Task: estimate the r2SCAN+rVV10 with HSE06 band edges result for P4mm BaTiO3(110) on P-4m2 Ga2AsP(100) [zincblende (110)].
Answer: hole barrier from the film into the substrate -3.16 eV and electron barrier from the substrate into the film -1.64 eV

Q: What does HSE give for a W substitutional on Ge in zinc-blende GeSi?
A: The zero-phonon transition energy for hole capture by the q = -1 defect is 0.78 eV, the reorganisation energy λ for hole capture by a centre of charge -1 is 0.12 eV, the average phonon energy ⟨ħω⟩ for hole trapping at a defect of charge -1 is 42 meV, the free-to-bound emission peak (radiative hole capture, initial q = -1) is 0.66 eV and the PL band width W(300 K) for hole capture by the -1 state is 0.21 eV.

Task: estimate the r2SCAN+rVV10 result for AsTe2 [#12].
Answer: lowest unscreened intraband plasma energy over electric-field directions 2.89 eV, lowest bulk plasmon energy 17.37 eV and spectral extent of optical hyperbolicity 0.17 eV

Task: estimate the r2SCAN with HSE06 band edges result for a Ba-on-Mg antisite in AsBaFMg [#129] (growth conditions giving the lowest defect formation energy).
Answer: defect formation energy at the valence band maximum (q = +1) 2.10 eV

Q: What does r2SCAN with spin–orbit coupling give for the Cr-Pd-Bi compound CrPd9Bi2 [#123]?
A: The Cr orbital moment for magnetization along the c axis is 0.027 μ_B, the Bi orbital moment for magnetization along the c axis is 0.003 μ_B and the orbital magnetic moment of chromium with spins along the a axis is 0.039 μ_B.

Task: estimate the r2SCAN with spin–orbit coupling result for barium calcium antimonide (BaCa2Sb2) [#164] (remark: The undoped crystal's own electrons and holes change the coefficient by 10 μV/K or more up to 10¹⁸ per cm³ at 900 K, and the second set's often at heavier doping and lower temperature too. Those values hang on the gap, and on giving electrons and holes the same relaxation time. r2SCAN usually makes a gap too narrow. HSE06 gives these bands a gap of 1.62 eV).
Answer: intrinsic carrier density at 600 K 1.6e+14 per cm³

Q: What does r²SCAN give for iridium-193 Mössbauer spectra of Sc-Ir-Ga compound Sc2IrGa3 [#69]?
A: The quadrupole splitting (QS) at the Ir site is 5.37 mm/s, the Vzz at the Ir nucleus is 34.8 ×10²¹ V/m² and the iridium electric field gradient (EFG) asymmetry parameter is 0.05.

Q: What does r²SCAN give for gold-197 Mössbauer spectra of Rh-Au-Sn compound RhAu2Sn4 [#12]?
A: The quadrupole splitting (QS) at the Au site is -2.08 mm/s, the Vzz at the Au nucleus is -19.5 ×10²¹ V/m² and the gold electric field gradient (EFG) asymmetry parameter is 0.15.